First-principles data

| formula | symmetry | system | functional | result |
|---|---|---|---|---|
| Au₅Zn₂ | C2/c, monoclinic | - | DFT (PBEsol) | mean density of states in a window of roughly ±0.4 eV centred on EF 0.257 states/eV per atom; Voigt–Reuss–Hill shear modulus 20.78 GPa; Hill Young's modulus EH 59.64 GPa; polycrystalline Poisson's ratio ν (Hill average) 0.435; longitudinal sound speed in the polycrystalline material 3.316 km/s; aggregate shear-wave velocity VS 1.126 km/s |
| Sr8BiSb5 | I-4 | neutral O interstitial, 28-atom cell | optB88-vdW | mean density of states in a window of roughly ±0.4 eV centred on EF 0.564 states/eV per atom |
| Zr₄N₃ | R3m, rhombohedral | neutral v_N defect (site 3 of 3), calculated in a cell of 28 atoms | r2SCAN meta-GGA | mean density of states in a window of roughly ±0.4 eV centred on EF 0.477 states/eV per atom |
| PtCu₃Zn₄ | Pmma, orthorhombic | - | r2SCAN meta-GGA | mean density of states in a window of roughly ±0.4 eV centred on EF 0.281 states/eV per atom |